Computed values

Q: What does PET-OMat-S (machine-learned potential) give for HfScSi (#46)?
A: The arithmetic mean of the Voigt and Reuss shear moduli is 63.29 GPa, the E_Hill is 157.1 GPa, the Voigt-Reuss-Hill Poisson ratio ν_VRH is 0.241, the longitudinal wave speed cL in a polycrystal is 5.067 km/s, the transverse sound velocity vt of the polycrystalline aggregate is 2.959 km/s and the θD^el is 364.5 K.

Q: What does HSE06 give for B3 BeTe (-1.5% [110] uniaxial strain)?
A: The cell volume per atom is 22 Å3/atom.

Task: estimate the PET-MAD-S 1.6 (machine-learned potential) result for ScAuS₂ (#166).
Answer: elastic tensor component C44 4.08 GPa and Voigt-Reuss-Hill Poisson ratio ν_VRH 0.382

Task: estimate the r2SCAN result for Mg₃BN₃ (#123).
Answer: min. optical phonon freq. at Γ (imag. as negative) 153.4 cm-1, mean phonon thermal conductivity κph at a temperature of 300 K 17.02 W/mK, phonon thermal conductivity κph in the plane normal to c at 300 K 19.08 W/mK and mean κ_lat of the monoisotopic crystal at T = 300 K 17.55 W/mK

Q: What does PBE0+SOC give for Tl₂Ga₂Se₃Te (#160) (ε_biax = +2.4% in the (0001) plane)?
A: The theoretical bandgap is 0.6 eV.

Q: What does PBEsol give for Rh₂PtIn (#123)?
A: The incompressibility is 225 GPa.

Q: What does PET-OMat-S (machine-learned potential) give for K₂Na₂SSe (#99)?
A: The cell volume per atom is 28 Å3/atom.

Task: estimate the PBEsol result for VCl₃ (#167).
Answer: magnetic moment per atom 0.5 μ_B/atom